Simulation summary

r²SCAN-D4//ωB97X-D3(BJ) predicts that the gas-phase dissociative ionization e⁻ + InH3(NHMe2) → InH2(NHMe2) + H⁺ + 2 e⁻ (remark: not checked against measurements) has a thermochemical threshold Eth(0 K) of 16.67 eV. r²SCAN+rVV10 predicts that SiH4 adsorption on GaN(10-10) bearing Ga–OH and N–H terminations, one per top atom (non-dissociative adsorption, θ = 1.01 nm⁻²) has a shortest nonbonded Si···H distance between adsorbate Si and surface H of 2.88 Å and a largest Si-H bond length change upon adsorption of 0.003 Å. HSE06 (relaxed in HSE06) predicts that nitrogen incorporated in place of oxygen in an amorphous oxide of In, Ga and Zn in the atomic ratio 2:3:1 (in place of an O atom that was bonded to two Ga (1.94, 2.06 Å) and two In (2.23, 2.37 Å)) (remark: a learned potential made the glass; not checked against measurements, and a related check on crystals missed; the RPA puts such levels lower in energy; one site in one model) has a transition level ε(-/+) measured down from the CBM of 0.82 eV. HSE06 gives an O vacancy near the interface of amorphous Al2O3 on β-Ga2O3(-201) (0.8 Å into the β-Ga2O3 from interface 2, at a site bonded to 3 Ga) (remark: one site in one model; this method missed its lab check) an isotropic hyperfine coupling constant A_iso of the 69Ga nucleus with the most spin density, charge state +1 of 3083.9 MHz. transition-state theory on ωB97M-V//r²SCAN+rVV10 predicts that the reaction Hf(NMe2)4 → HfC6H18N3* + C2H6N(H)* (in which the surface's O-H bond parts, with what it took from the surface in brackets; Hf(NMe2)4 = tetrakis(dimethylamido)hafnium) on OH-covered m-HfO2(-111) (terminal hydroxyls: 2.3 nm⁻², bridging hydroxyls: 2.3 nm⁻²) (lateral cell area 1.31 nm², under 10 Pa of gas) (remark: r2SCAN+rVV10 missed its lab check on sticking probabilities; with estimated vibrations) has a common logarithm of the net per-site reaction rate in s⁻¹ at 150 °C, competition from other reactions ignored of -2.5, a common logarithm of the net per-site reaction rate in s⁻¹ at 250 °C, competition from other reactions ignored of 0.4, a common logarithm of the net per-site reaction rate in s⁻¹ at 350 °C, competition from other reactions ignored of 2.4 and a common logarithm of the net per-site reaction rate in s⁻¹ at 450 °C, competition from other reactions ignored of 3.6. r²SCAN-D4//ωB97X-D3(BJ) gives the gas-phase dissociative electron attachment e⁻ + WO2(NMe2)2 → WO2(NMe2)⁻ + NMe2 (remark: not checked against measurements) a thermochemical threshold Eth(0 K) of 2.16 eV. r2SCAN gives Ir (iridium) (space group #225) (shear plane (110), shear direction [1-10], remaining stresses zero) (remark: past the first instability in r2SCAN) a stored elastic energy under 14% shear deformation of 161.5 meV/atom, a stored elastic energy under 17.5% shear deformation of 245.5 meV/atom, a stored elastic energy under 21% shear deformation of 341.3 meV/atom, a stored elastic energy under 24.5% shear deformation of 444.2 meV/atom, a stored elastic energy under 28% shear deformation of 549.6 meV/atom and a stored elastic energy under 29.8% shear deformation of 602.4 meV/atom. HSE06-D3(BJ)//r²SCAN+rVV10 predicts that the reaction Zr* + 4 F* + 4 SiCl4(g) → Zr vacancy + ZrCl4(g) + 4 SiFCl3(g) at a top Zr atom (originally bonded to 6 F) on beta-ZrF4 (-111) (1.80 nm² supercell) (remark: r2SCAN+rVV10 missed its lab check on which materials etch) has a ΔE_rxn per atom removed (overall reaction) of 1.24 eV. transition-state theory on rev-vdW-DF2//r²SCAN+rVV10 gives the reaction Si-H* + Ru(tmm)(CO)3 → Si-Ru(CO)3(tmm·H)* (Ru(tmm)(CO)3 = tricarbonyl(trimethylenemethane)ruthenium) on α-cristobalite SiO2(101) slab with 4.9 Si-H terminations per nm² of surface (lateral cell area 1.63 nm², under 10 Pa of gas) (remark: this method missed its lab check on sticking probabilities; with estimated vibrations) a common logarithm of the net per-site reaction rate in s⁻¹ at 150 °C, competition from other reactions ignored of -25.5, a common logarithm of the net per-site reaction rate in s⁻¹ at 250 °C, competition from other reactions ignored of -20.5, a common logarithm of the net per-site reaction rate in s⁻¹ at 350 °C, competition from other reactions ignored of -17.0 and a common logarithm of the net per-site reaction rate in s⁻¹ at 450 °C, competition from other reactions ignored of -14.5. r²SCAN+rVV10//rev-vdW-DF2 predicts that surface-bound CH3O on the (111) facet of molybdenum (supercell area of 1.2 nm²) (remark: the surface itself rearranges) has an adlayer formation energy per adsorbate at 11.6 nm⁻², from CH4(g), H2O(g) and H2(g) of 0.23 eV and an adlayer formation energy per adsorbate at 13.3 nm⁻², from CH4(g), H2O(g) and H2(g) of 0.56 eV. r²SCAN + T-matrix and Boltzmann transport predicts that a Ge-on-C substitution in 4H-silicon carbide (space group #186) (4H, C(h) site, charge state +2, 2 unpaired electrons, free-carrier scattering neglected, defect concentration 1×10²⁰ cm⁻³, directionally averaged) (remark: this method missed its lab check on dopants that give free carriers; the defect's scattering is probably a little low; leaves out scattering by the defect's spin or reorientation; rough, as its electronic state depends on the k-points; the force constants are rough; sensitive to a small gap between the defect's levels) has a lattice thermal conductivity at room temperature with a boundary scattering length of 20 nm of 21.5 W/mK, a lattice thermal conductivity at room temperature with a boundary scattering length of 100 nm of 39.6 W/mK and a lattice thermal conductivity at room temperature with a boundary scattering length of 1000 nm of 61.6 W/mK. LAK ΔSCF on r²SCAN geometries predicts that an O atom (neighbours Ga at 1.84 Å (which has 4 O), Ga at 1.97 Å (5 O), In at 2.15 Å (6 O)) in melt-quenched amorphous InGaZnO4 (quench rate 3 K/ps) (quenched, defect-free, sample ID 8) (remark: not checked against measurements; a learned potential made the glass) has an O 1s core-level shift (CLS) from the mean O binding energy in the pristine film of -0.46 eV. LAK ΔSCF on r²SCAN geometries predicts that the nearest metal to an H on metal at an O vacancy holding one H (charge +1) in a-InGaO (In:Ga = 2:1) (remark: not checked against measurements; a learned potential made the glass; without the cell's charged background, about 0.2 eV higher per unit of positive charge; some sites include a lasting rearrangement of the glass) has an In 3d XPS binding-energy shift from the element's average in the defect-free film (mean over 4 In-occupied sites) of 0.07 eV, an In 3d XPS binding-energy shift from the element's average in the defect-free film (lowest of 4 sites occupied by In) of -0.29 eV and a highest indium 3d binding-energy shift among the 4 sites occupied by indium, with that element's mean in the defect-free film taken as zero of 0.46 eV. ωB97M-V//r²SCAN+rVV10 predicts that the etch step *Sr + *OH + HF(g) → *Sr-F + H2O(g) (HF turning OH into H2O, with its F going to Sr) on hydroxylated tetragonal SrTiO3(001), SrO-ended, with 3.3 OH that bridge two Sr and 3.3 lattice OH per nm² (1.21 nm² supercell) (remark: not checked against measurements; a better way to the gas may need less; the surface is metastable, as it has a lower form) has a desorption energy of the gaseous reaction product of 1.30 eV. RPBE//rev-vdW-DF2 gives the reaction Ni(tmeda)* → Ni(CH3N(CH3)CH2CHN(CH3)CH3)* + H* on Ni(111) (tmeda: tetramethylethylenediamine) (remark: this method puts whole depositions too far uphill) a reaction energy E_rxn, non-interacting separate adsorbates of 0.51 eV. HSE06 ΔSCF on r²SCAN+rVV10 geometries gives a surface O atom (bonded to H and 2 Al; donating an H bond to O; 2.4 Å below the adsorbate-free surface's top heavy atom) beside adsorbed atomic O on Al2O3 (amorphous, 7.2 surface OH per nm²) (at a coverage of 0.90/nm²) (remark: one small patch, and a learned potential made the glass; the surface is metastable, as it has a lower form; at best metastable, as a reacted form is lower; a bond of the surface opens) an O 1s core ionization energy (relative to the vacuum level of the surface with no adsorbate, calibrated using one experimental peak) of 537.67 eV and an O 1s relative binding energy (substrate line set to zero) of 1.68 eV. PBEsol gives an isolated [0001] nanowire with a diameter of 0.85 nm, made of Co (cobalt) (space group #194) (22 atoms per unit cell) a mean relative bond-length change Δd/d0 on relaxing the ideal bulk-truncated structure of -1.6 % and a greatest width of the nanowire between atomic centres of 7.3 Å. r2SCAN gives F on O's site in amorphous In-Ga-Zn oxide (In:Ga:Zn = 3:2:1) (at an O site originally bonded to Ga at 1.88 Å, Zn at 1.98 Å, In at 2.36 Å, In at 2.58 Å, Fermi level at the conduction band minimum, against ½F2 and ½O2) (remark: a learned potential made the glass; not checked against measurements; one site in one model; includes a lasting rearrangement of the glass) a charged-state formation energy (q = -1) of 0.62 eV. LAK on r²SCAN geometries predicts that an O vacancy (charge +1; the missing O was bonded to 2 In and 1 Ga; nearest metals Ga at 1.8 Å, In at 2.1 Å, In at 2.7 Å, In at 2.9 Å and In at 3.7 Å) in a-InGaO (In:Ga = 3:1) (remark: not checked against measurements; a learned potential made the glass; this form is never the stable one in HSE06) has a standard deviation σ of the entire In, Ga and H hyperfine pattern in ESR of 78.9 mT, an RMS field spread σB of the whole In, Ga and H EPR hyperfine pattern about its center of gravity (largest single-nucleus contribution excluded) of 28.9 mT and a normalized participation ratio of the spin density (~180-atom cell) of 0.039. LC-ωPBE-D3(BJ)/SMD//B3LYP-D4 gives the Ge–H oxidation reaction between the germanium model cluster Ge(GeH3)3-H and H2O2 in water (one-step oxidation pathway at c_etchant = 1 M, model with 3 additional explicit H₂O) (remark: this method missed its lab check) a ΔG of the reactant complex vs. separated reactants (25 °C) of 26.4 kJ mol⁻¹, a free energy of activation relative to isolated reactants at 25 °C for germanium–oxygen and hydrogen–oxygen bond formation with germanium–hydrogen and oxygen–oxygen bond cleavage and transfer of 4 H of 173.3 kJ mol⁻¹ and a free energy of the product complex with respect to the isolated reactants at 25 °C of -335.4 kJ mol⁻¹. r²SCAN+rVV10 gives Pca2₁ HfO2 with 18.8% Dy on cation sites, compensated by vacancies on 4.69% of O sites (zero external stress, one Hf26Dy6O61 SQS supercell, one domain, index 1 for the long axis and 3 for the polar axis, pointing along P relative to fluorite) (remark: not checked against measurements; the polar phase is strongly distorted) a d33 piezoelectric coefficient of -1.2 pm/V, a d31 piezoelectric coefficient of 1.6 pm/V, a d32 piezoelectric coefficient of -0.6 pm/V, a d15 piezoelectric coefficient of 4.2 pm/V, a d24 piezoelectric coefficient of 8.3 pm/V and a d33,f piezo coefficient of a clamped thin film (c-axis direction) of -0.80 pm/V. PBEsol gives AlN, layered hexagonal, buckling suppressed by constraint, Lu dopant on 8.33% of cation sites (film constrained in plane to the (0001) net of the wurtzite phase, equibiaxial strain -3%, alloy modeled by one Al44Lu4N48 SQS) (remark: the same calculation in HSE06 missed its lab check) a calculated VBM–CBM gap (counting any defect levels) of 2.89 eV. HSE06 (partly with r²SCAN force constants) + T-matrix and Boltzmann transport predicts that a Sb-on-Mg substitution in rock-salt magnesium oxide (charge state +3, free-carrier scattering neglected, defect concentration 1 × 10²⁰ cm⁻³) (remark: the same calculation in r2SCAN missed its lab check on dopants that give free carriers) has a κ_lat at room temperature with the defects modeled as pure mass disorder of 44.2 W/mK. rev-vdW-DF2 gives an ordered monolayer of the phosphonic acid C12H11O3P (R-PO(OH)2 → RPO3H* + ½ H2, R = biphenyl-4-yl) on bare (100) surface of TiN (2-molecule cell, 4.48 molecules/nm²) an average number of bonds formed with the substrate of 2 per molecule and an average length of the bonds between the molecule's oxygen and surface titanium of 2.07 Å. ωB97M-V/C-PCM//B3LYP-D4 predicts that the aqueous cleavage of the Si-N bond of Si(OH)2-NH in the ring Si(OH)2NH(SiH2NH)2 (a cluster model of silicon nitride) by H3PO4 (3 further explicit waters, etchant at 1 mol/L, associative path) (remark: this method missed its lab check; ωB97M-V's Si-N barriers are far below those from measured etch rates) has a Gibbs energy of activation at 25 °C taken as the largest increase from the reactants or any preceding minimum of 31.9 kJ mol⁻¹ and a log10 of the pseudo-first-order Eyring rate constant per bond in s⁻¹ at 25 °C and 1 mol/L etchant of 7.2. r²SCAN+SOC + Boltzmann transport with a constant relaxation time predicts that SrSnP (space group #129) (r²SCAN geometry) (remark: the same calculation in r2SCAN missed its lab check on Hall coefficients for a constant mean free path; without dispersion, so weakly bound layers or chains may lie too far apart; so anisotropic that a polycrystal's value can lie far from the mean) has an initial slope dρ_H/dB of the ordinary Hall resistivity for B ∥ a at 295 K (negative if electron-like) of -5.42 ×10⁻¹⁰ m³/C, a low-field ordinary Hall coefficient RH at 295 K for B ∥ c of -2.69 ×10⁻¹⁰ m³/C and an ordinary RH at 295 K (low-field limit, directional average, negative if electron-like) of -4.51 ×10⁻¹⁰ m³/C. PBE0-D3(BJ)/SMD//B3LYP-D4 predicts that the aqueous cleavage of the Si-N bond of Si(NH2)3-NH2 (a cluster model of silicon nitride) by HO2⁻ (keeping its O-O bond) (3 further explicit waters, etchant at 1 mol/L, associative path) (remark: this method missed its lab check; in ωB97M-V/SMD it lies below a neighboring minimum, so is no barrier from that side) has a Gibbs free energy of the second transition state (H transfer) relative to the separated reactants at 25 °C of 29.9 kJ mol⁻¹. r²SCAN on r²SCAN+rVV10 geometries predicts that a Cl atom (bonded to B, and to Ru of the surface; one of 3 alike) of intact adsorbed BCl3 on uncovered (0001) face of ruthenium (at a coverage of 0.99/nm²) (remark: at best metastable, as a reacted form is lower) has an atoms-in-molecules (AIM) charge on Cl in the ground state of -0.60 e, a Bader charge of Cl with the core hole (hole charge included) of -0.06 e and a core-hole-induced increase in the adsorbate's Bader electron count (overestimates CT) of 0.62. ωB97M(2)//ωB97M-V predicts that the gas-phase reaction TaH5 + NH3 → TaH4(NH2) + H2 (remark: not checked against measurements; the reactants first form a complex; the barrier from the reactants' complex may be much higher) has an enthalpy of activation at 298 K (one step, relative to separated reactants) of -40.6 kJ mol⁻¹. PBEsol + Landauer transport predicts that the fcc Ir(111) / 1 atomic plane of bcc Ta(110) / fcc Ir(111) junction (layers given from bottom to top, coincidence supercell of 6:5:6 surface cells, strain ≤ 0.9%, close-packed directions rotated by 19° then 19° from one crystal to the next, both leads in the same orientation) (remark: the same calculation in r2SCAN missed its lab check on sharp joins of pure metals; an idealized interface) has an areal resistance of 0.947 fΩ m², an average probability of electron reflection of 64.5 % and an area-normalized Landauer conductance of 0.6809 ×10¹⁵ S/m². r2SCAN predicts that NiAl (space group Pm-3m) (in uniaxial strain normal to (100), lateral lattice held) (remark: run without spin, though a magnetic state lies lower at the highest stress) has a length of the most stretched Ni–Ni bond at 0% tensile strain of 2.860 Å, a length of the most stretched Ni–Ni bond at 1.2% tensile strain of 2.895 Å, a length of the most stretched Ni–Ni bond at 3% tensile strain of 2.946 Å, a length of the most stretched Ni–Ni bond at 6% tensile strain of 3.032 Å, a length of the most stretched Ni–Ni bond at 9% tensile strain of 3.118 Å and a length of the most stretched Ni–Ni bond at 12% tensile strain of 3.204 Å. ωB97X-D3(BJ) predicts that the transition state of the gas-phase ligand exchange Ir(EtCp)(chd) + Al(CH3)3 → Ir(CH3)(chd) + Al(EtCp)(CH3)2 (singlet path, step 1 of 2; chd: 1,3-cyclohexadiene) has a r_Al–C (bond formed during the reaction) of 2.40 Å and a Mayer bond order of the Al–C bond formed in the reaction of 0.35.